MACE-MPA-0 (machine-learned potential) gives Al₂Ta₃Ti₃C₄ [P3m1] (+0.5% (101̄0) biaxial strain) an elastic strain energy of 0.811 meV atom⁻¹ and a direction-averaged in-plane stress σip (positive for tension) of 2.010 GPa.